densified glassy SiO2, one H2O molecule, at one cell's bottleneck, in a ring of 7 Si and 7 O atoms, centred 2.16 Å from the nearest atom of the undisturbed glass, closest contact H to O 1.87 Å, at the transition state; r2SCAN+rVV10 (remark: the glass is a bond-switching model; a lower path may be missing); harmonic vibrational frequency of the guest's highest mode with the glass atoms frozen: 3840 cm⁻¹; 2nd largest harmonic wavenumber of the guest species with the host immobilized: 3720 cm⁻¹; 3rd highest guest harmonic frequency in the frozen-host approximation: 1610 cm⁻¹; 4th highest harmonic frequency from the guest-only partial Hessian: 510 cm⁻¹; 5th highest harmonic frequency from the guest-only partial Hessian: 420 cm⁻¹; 6th highest harmonic frequency from the guest-only partial Hessian: 380 cm⁻¹
borophosphosilicate glass with a 3:2:14 molar ratio of boron to phosphorus to silicon (model composition Si28B6P4O75), one NO molecule, at one cell's lowest site, centred 3.1 Å from the nearest atom of the undisturbed glass, closest contact N to O 2.92 Å, at rest; r2SCAN+rVV10 (remark: the glass is a bond-switching model; the search can miss sites where the gas takes an electron or reacts); harmonic vibrational frequency of the guest's highest mode with the glass atoms frozen: 1990 cm⁻¹; 2nd largest harmonic wavenumber of the guest species with the host immobilized: 140 cm⁻¹; 3rd highest guest harmonic frequency in the frozen-host approximation: 100 cm⁻¹; 4th highest harmonic frequency from the guest-only partial Hessian: 70 cm⁻¹; 5th highest harmonic frequency from the guest-only partial Hessian: 50 cm⁻¹; 6th highest harmonic frequency from the guest-only partial Hessian: 30 cm⁻¹
OSG (SiCOH) with two methyl groups per three Si atoms (modeled as Si27C18O45H54), one He atom, at one cell's lowest site, centred 2.96 Å from the nearest atom of the undisturbed glass, closest contact He to O 2.98 Å, at rest; r2SCAN+rVV10 (remark: the glass is a bond-switching model); harmonic vibrational frequency of the guest's highest mode with the glass atoms frozen: 110 cm⁻¹; 2nd largest harmonic wavenumber of the guest species with the host immobilized: 80 cm⁻¹; 3rd highest guest harmonic frequency in the frozen-host approximation: 60 cm⁻¹
amorphous SiOCN with 11% H (modelled as Si40O40N18C10H14), one triplet O2 molecule, at one cell's lowest site, centred 2.92 Å from the nearest atom of the undisturbed glass, closest contact O to H 2.56 Å, at rest; r2SCAN+rVV10 (remark: the glass is a bond-switching model; the search can miss sites where the gas takes an electron or reacts); harmonic vibrational frequency of the guest's highest mode with the glass atoms frozen: 1630 cm⁻¹; 2nd largest harmonic wavenumber of the guest species with the host immobilized: 80 cm⁻¹; 3rd highest guest harmonic frequency in the frozen-host approximation: 70 cm⁻¹; 4th highest harmonic frequency from the guest-only partial Hessian: 60 cm⁻¹; 5th highest harmonic frequency from the guest-only partial Hessian: 50 cm⁻¹; 6th highest harmonic frequency from the guest-only partial Hessian: 40 cm⁻¹